Within DFT (PBEsol), InMg2Rh3 in P-3m1, No. 164 is found to have a ΔEf of -0.48 eV per atom.

TlLiKSb in R3m, No. 160 was studied in WC, where its ΔEf equals -0.37 eV per atom.